First-principles data

[r2SCAN] trigonal Mg4Sn3Ge3O16 (#156), neutral V_O center (next to 3 Ge and 1 Mg), 26-atom host supercell: avg. 1NN radial relaxation around the defect (+ outward, − inward) = -0.001 angstrom, max. displacement of host atoms = 0.600 angstrom
[r2SCAN] monoclinic SnHf2MoS8 (#12), neutral V_S center (next to 2 Hf and 1 Mo), 24-atom host supercell: avg. 1NN radial relaxation around the defect (+ outward, − inward) = 0.379 angstrom, max. displacement of host atoms = 0.526 angstrom
[r2SCAN] tetragonal SrMg2InGe (#107), neutral Mg_In center, 25-atom host supercell: avg. 1NN radial relaxation around the defect (+ outward, − inward) = 0.008 angstrom, max. displacement of host atoms = 0.088 angstrom
[r2SCAN] hexagonal Zr4InC2S (#187), neutral S_C center, 32-atom host supercell: avg. 1NN radial relaxation around the defect (+ outward, − inward) = 0.142 angstrom, max. displacement of host atoms = 0.153 angstrom
[r2SCAN] tetragonal Cd3SnSe4 (#123), neutral Sn_Cd center (site 2 of 2), 32-atom host supercell: avg. 1NN radial relaxation around the defect (+ outward, − inward) = 0.059 angstrom, max. displacement of host atoms = 0.093 angstrom
[PBEsol] LaYbO3 (Pnma), neutral O vacancy (4-fold site), 40-atom cell: avg. 1NN radial relaxation around the defect (+ outward, − inward) = 0.172 angstrom, max. displacement of host atoms = 0.222 angstrom
[r2SCAN] CsMg2Cd2As3 (Pmmm), neutral Cd-on-As antisite (8-fold site), 32-atom cell: avg. 1NN radial relaxation around the defect (+ outward, − inward) = 0.039 angstrom, max. displacement of host atoms = 0.200 angstrom
[r2SCAN] tetragonal Zr4NbZn5 (#123), neutral V_Zn center (site 2 of 3), 40-atom host supercell: avg. 1NN radial relaxation around the defect (+ outward, − inward) = -0.049 angstrom, max. displacement of host atoms = 0.159 angstrom
[r2SCAN] Fe12B5Si (Immm), neutral Si-on-Fe antisite (14-fold site), 36-atom cell (remark: doubtful: the cells may differ in a second way, such as a distortion that only some of them made, so their differences needn't come from the stated change): avg. 1NN radial relaxation around the defect (+ outward, − inward) = 0.016 angstrom, max. displacement of host atoms = 0.299 angstrom
[r2SCAN] trigonal W3MoSi2C6 (#156), neutral V_C center (site 6 of 6), 48-atom host supercell: avg. 1NN radial relaxation around the defect (+ outward, − inward) = 0.200 angstrom, max. displacement of host atoms = 0.602 angstrom
[r2SCAN] orthorhombic Mg2Cd2S3Se (#65), neutral V_S center (next to 2 Cd and 4 Mg), 32-atom host supercell: avg. 1NN radial relaxation around the defect (+ outward, − inward) = -0.176 angstrom, max. displacement of host atoms = 0.954 angstrom
[r2SCAN] monoclinic Ti3Ta3Ge4 (#5), neutral Ge_Ta center (6-fold site), 30-atom host supercell: avg. 1NN radial relaxation around the defect (+ outward, − inward) = 0.049 angstrom, max. displacement of host atoms = 0.147 angstrom
[r2SCAN] Sr2Ir3Rh (R-3m), neutral Sr vacancy, 24-atom cell: avg. 1NN radial relaxation around the defect (+ outward, − inward) = -0.119 angstrom, max. displacement of host atoms = 0.158 angstrom
[r2SCAN+D3(BJ)] Hf4SSe5Te2 (P3m1), neutral Se-on-Te antisite (site 1 of 2), 36-atom cell: avg. 1NN radial relaxation around the defect (+ outward, − inward) = -0.057 angstrom, max. displacement of host atoms = 0.059 angstrom
[r2SCAN] trigonal Ta4WC2N3 (#156), neutral N_C center (next to 6 Ta), 40-atom host supercell: avg. 1NN radial relaxation around the defect (+ outward, − inward) = 0.008 angstrom, max. displacement of host atoms = 0.012 angstrom
[r2SCAN] Sr2CaPd3Sb4 (P-4m2), neutral Sb vacancy (site 1 of 3), 30-atom cell: avg. 1NN radial relaxation around the defect (+ outward, − inward) = 0.098 angstrom, max. displacement of host atoms = 0.188 angstrom
[r2SCAN] tetragonal MgTiCu4 (#123), neutral Ti_Mg center, 24-atom host supercell: avg. 1NN radial relaxation around the defect (+ outward, − inward) = -0.031 angstrom, max. displacement of host atoms = 0.052 angstrom
[r2SCAN] tetragonal LaRh2GaGe (#107), neutral Ge_Rh center, 25-atom host supercell: avg. 1NN radial relaxation around the defect (+ outward, − inward) = 0.071 angstrom, max. displacement of host atoms = 0.090 angstrom
[r2SCAN] NbRuFePt (Pmmm), neutral Ru vacancy, 32-atom cell: avg. 1NN radial relaxation around the defect (+ outward, − inward) = -0.009 angstrom, max. displacement of host atoms = 0.109 angstrom
[r2SCAN] monoclinic ordered CdSe0.25Te0.75 (#6), neutral Cd_Te center (site 4 of 6), 32-atom host supercell: avg. 1NN radial relaxation around the defect (+ outward, − inward) = -0.096 angstrom, max. displacement of host atoms = 1.436 angstrom
[r2SCAN] hexagonal Y2Ni2Te (#187), neutral V_Ni center (site 1 of 2), 35-atom host supercell: avg. 1NN radial relaxation around the defect (+ outward, − inward) = -0.064 angstrom, max. displacement of host atoms = 0.064 angstrom
[r2SCAN+rVV10] trigonal Mo2V2S5Te3 (#156), neutral v_Te center (site 1 of 3), 36-atom host supercell: avg. 1NN radial relaxation around the defect (+ outward, − inward) = -0.084 angstrom, max. displacement of host atoms = 0.097 angstrom
[PBEsol] tetragonal Fe2Co3 (#139), neutral Co_Fe center, 25-atom host supercell: avg. 1NN radial relaxation around the defect (+ outward, − inward) = 0.018 angstrom, max. displacement of host atoms = 0.041 angstrom
[r2SCAN] rhombohedral Sc4Pt2AgCu (#166), neutral V_Pt center, 32-atom host supercell: avg. 1NN radial relaxation around the defect (+ outward, − inward) = 0.001 angstrom, max. displacement of host atoms = 0.052 angstrom